First-principles data

| Compound | Symmetry | Functional | Remark | Result |
|---|---|---|---|---|
| Be2PtMg | Cmcm | DFT-PBEsol | - | ΔHf -0.38 eV atom⁻¹ |
| Ti2PoO6 | C2/c | DFT-HSE06 | without LO-TO splitting | highest optical phonon frequency at Γ 734 cm⁻¹ |